Crystal & System & Theory & Remark & Quadrupole coupling C_Q of ¹⁷O [MHz] \\
\hline
amorphous InGaZnO4 & O atom (bonded to 4 Zn at 1.90 to 2.04 Å), defect-free, quenched sample 2 & LAK on r2SCAN geometries & such values missed their lab check; a learned potential made the glass & 2.18 \\